{"formula": "YSb₂", "sg": "Cmce", "xc": "r2SCAN+rVV10", "plasma frequency [eV]": 3.81, "rms Fermi velocity [×10⁵ m/s]": 7.89, "resistivity times mean free path [×10⁻¹⁶ Ω m²]": 31.3, "lowest plasma frequency [eV]": 1.36, "highest plasma frequency [eV]": 5.46, "resistivity times mean free path along best axis [×10⁻¹⁶ Ω m²]": 17.8}
{"formula": "MgHf₃Rh₄", "sg": "R-3m", "xc": "r2SCAN meta-GGA", "plasma frequency [eV]": 4.98, "rms Fermi velocity [×10⁵ m/s]": 4.68, "resistivity times mean free path [×10⁻¹⁶ Ω m²]": 9.93, "lowest plasma frequency [eV]": 4.86, "highest plasma frequency [eV]": 5.04, "resistivity times mean free path along best axis [×10⁻¹⁶ Ω m²]": 9.88}
{"formula": "Sr₂Ca₃LaTe₆", "sg": "C2/m", "xc": "r2SCAN+rVV10", "plasma frequency [eV]": 2.29, "rms Fermi velocity [×10⁵ m/s]": 5.36, "resistivity times mean free path [×10⁻¹⁶ Ω m²]": 51.5, "lowest plasma frequency [eV]": 1.97, "highest plasma frequency [eV]": 2.52, "resistivity times mean free path along best axis [×10⁻¹⁶ Ω m²]": 44.6}
{"formula": "ZrPdGa", "sg": "P6₃/mmc", "xc": "r2SCAN meta-GGA", "plasma frequency [eV]": 3.73, "rms Fermi velocity [×10⁵ m/s]": 4.40, "resistivity times mean free path [×10⁻¹⁶ Ω m²]": 17.2, "lowest plasma frequency [eV]": 3.37, "highest plasma frequency [eV]": 4.35, "resistivity times mean free path along best axis [×10⁻¹⁶ Ω m²]": 11.7}
{"formula": "UNi₅", "sg": "F-43m", "xc": "r2SCAN meta-GGA", "plasma frequency [eV]": 1.83, "rms Fermi velocity [×10⁵ m/s]": 1.53, "resistivity times mean free path [×10⁻¹⁶ Ω m²]": 27.0, "spin polarisation of current [%]": -13}
{"formula": "ErFe4Al8", "sg": "I4/mmm", "xc": "r2SCAN meta-GGA", "plasma frequency [eV]": 3.97, "rms Fermi velocity [×10⁵ m/s]": 4.38, "resistivity times mean free path [×10⁻¹⁶ Ω m²]": 15.4, "lowest plasma frequency [eV]": 3.02, "highest plasma frequency [eV]": 4.37, "resistivity times mean free path along best axis [×10⁻¹⁶ Ω m²]": 12.8}
{"formula": "MnFe", "sg": "P-3m1", "xc": "r2SCAN meta-GGA", "plasma frequency [eV]": 3.51, "rms Fermi velocity [×10⁵ m/s]": 2.62, "resistivity times mean free path [×10⁻¹⁶ Ω m²]": 12.7, "lowest plasma frequency [eV]": 2.58, "highest plasma frequency [eV]": 3.89, "resistivity times mean free path along best axis [×10⁻¹⁶ Ω m²]": 11.3}
{"formula": "SrYAg₁₀", "sg": "Pmmm", "xc": "r2SCAN meta-GGA", "plasma frequency [eV]": 5.10, "rms Fermi velocity [×10⁵ m/s]": 6.35, "resistivity times mean free path [×10⁻¹⁶ Ω m²]": 13.8, "lowest plasma frequency [eV]": 3.90, "highest plasma frequency [eV]": 6.65, "resistivity times mean free path along best axis [×10⁻¹⁶ Ω m²]": 9.32}
{"formula": "LaY₂Ni₄Ga₂", "sg": "C2/m", "xc": "r2SCAN meta-GGA", "plasma frequency [eV]": 3.20, "rms Fermi velocity [×10⁵ m/s]": 3.24, "resistivity times mean free path [×10⁻¹⁶ Ω m²]": 17.6, "lowest plasma frequency [eV]": 2.37, "highest plasma frequency [eV]": 4.08, "resistivity times mean free path along best axis [×10⁻¹⁶ Ω m²]": 12.4}
{"formula": "La₆Rh₂N", "sg": "P2₁/c", "xc": "r2SCAN meta-GGA", "plasma frequency [eV]": 1.60, "rms Fermi velocity [×10⁵ m/s]": 1.73, "resistivity times mean free path [×10⁻¹⁶ Ω m²]": 36.2, "lowest plasma frequency [eV]": 1.40, "highest plasma frequency [eV]": 1.72, "resistivity times mean free path along best axis [×10⁻¹⁶ Ω m²]": 31.2}
{"formula": "LaPd₂SnAs", "sg": "P4/nmm", "xc": "r2SCAN meta-GGA", "plasma frequency [eV]": 4.05, "rms Fermi velocity [×10⁵ m/s]": 4.78, "resistivity times mean free path [×10⁻¹⁶ Ω m²]": 17.1, "lowest plasma frequency [eV]": 2.68, "highest plasma frequency [eV]": 4.58, "resistivity times mean free path along best axis [×10⁻¹⁶ Ω m²]": 13.0}
{"formula": "Cs₂Sn₂Sb₂Te", "sg": "C2/m", "xc": "r2SCAN+rVV10", "plasma frequency [eV]": 2.13, "rms Fermi velocity [×10⁵ m/s]": 5.35, "resistivity times mean free path [×10⁻¹⁶ Ω m²]": 62.7, "lowest plasma frequency [eV]": 0.73, "highest plasma frequency [eV]": 2.58, "resistivity times mean free path along best axis [×10⁻¹⁶ Ω m²]": 43.3}
{"formula": "Ca4InGe3", "sg": "Pmm2", "xc": "r2SCAN meta-GGA", "plasma frequency [eV]": 2.51, "rms Fermi velocity [×10⁵ m/s]": 5.64, "resistivity times mean free path [×10⁻¹⁶ Ω m²]": 46.1, "lowest plasma frequency [eV]": 0.71, "highest plasma frequency [eV]": 3.59, "resistivity times mean free path along best axis [×10⁻¹⁶ Ω m²]": 23.0}
{"formula": "Ca2Ni4GeP3", "sg": "P-4m2", "xc": "r2SCAN meta-GGA", "plasma frequency [eV]": 4.64, "rms Fermi velocity [×10⁵ m/s]": 4.74, "resistivity times mean free path [×10⁻¹⁶ Ω m²]": 11.2, "lowest plasma frequency [eV]": 3.97, "highest plasma frequency [eV]": 4.94, "resistivity times mean free path along best axis [×10⁻¹⁶ Ω m²]": 9.93}
{"formula": "CaMoNiP₂", "sg": "I-4m2", "xc": "r2SCAN meta-GGA", "plasma frequency [eV]": 3.32, "rms Fermi velocity [×10⁵ m/s]": 4.16, "resistivity times mean free path [×10⁻¹⁶ Ω m²]": 18.8, "lowest plasma frequency [eV]": 2.99, "highest plasma frequency [eV]": 3.48, "resistivity times mean free path along best axis [×10⁻¹⁶ Ω m²]": 17.6}
{"formula": "Mg₂Ir₂Sn", "sg": "C2/c", "xc": "r2SCAN meta-GGA", "plasma frequency [eV]": 1.77, "rms Fermi velocity [×10⁵ m/s]": 3.38, "resistivity times mean free path [×10⁻¹⁶ Ω m²]": 59.9, "lowest plasma frequency [eV]": 1.23, "highest plasma frequency [eV]": 2.26, "resistivity times mean free path along best axis [×10⁻¹⁶ Ω m²]": 37.3}